Computed values

Q: What does DFT (PBEsol) give for Lu2Sc2S3O4 (No. 38)?
A: The bulk modulus is 114 GPa.

Q: What does DFT (PBEsol) give for In2Ga3Sb2As3 (No. 44)?
A: The bulk modulus is 55 GPa.